DFT results

- rhombohedral Co2GeSi [R3], Zn on the Ge site (ZnGe) (site 2 of 2), 1 in 8: PBEsol+DMFT maximum long-time d-shell magnetic moment in the paramagnetic phase 0.221 μB, largest equal-time local magnetic moment of any d shell 1.344 μB
- FeCo2 [P4/mmm]: PBEsol+DMFT maximum long-time d-shell magnetic moment in the paramagnetic phase 2.362 μB, largest equal-time local magnetic moment of any d shell 2.651 μB
- hexagonal Mn2AuC [P63/mmc], neutral missing C atom (VC), 32-atom cell: PBEsol+DMFT maximum long-time d-shell magnetic moment in the paramagnetic phase 3.270 μB, largest equal-time local magnetic moment of any d shell 3.489 μB
- tetragonal TiPtAuCu [I-4m2]: PBEsol+DMFT maximum long-time d-shell magnetic moment in the paramagnetic phase 0.251 μB, largest equal-time local magnetic moment of any d shell 1.618 μB, quasiparticle mass renormalization 1.187
- tetragonal DyCo2Ge2 [I4/mmm]: PBEsol+DMFT maximum long-time d-shell magnetic moment in the paramagnetic phase 0.200 μB, largest equal-time local magnetic moment of any d shell 1.409 μB, quasiparticle mass renormalization 1.326
- orthorhombic CoPd2 [Immm], (0 0 1) facet, 12.1 Å film: PBEsol+DMFT maximum long-time d-shell magnetic moment in the paramagnetic phase 1.906 μB, largest equal-time local magnetic moment of any d shell 2.013 μB
- MnCl4 [P2/c], neutral Cl vacancy (1-fold site), 30-atom cell: PBEsol+DMFT maximum long-time d-shell magnetic moment in the paramagnetic phase 4.042 μB, largest equal-time local magnetic moment of any d shell 4.138 μB
- tetragonal FeBi2O6 [P42/mnm]: PBEsol+DMFT maximum long-time d-shell magnetic moment in the paramagnetic phase 4.602 μB, largest equal-time local magnetic moment of any d shell 4.647 μB